First-principles data

4H-SiC (P63mc), Mg on Si's site next to O on C's site, 4H polytype, charge -1, Cs symmetry
functional: HSE06 at r2SCAN's lattice
mean distance from O to 2 Si neighbours (for the defect's O): 1.750 Å